Simulation summary

Mn3WO6 [R-3], element: Mn
functional: PBEsol+U+V (U and V by linear response)
PBEsol+U+V band gap: 2.60 eV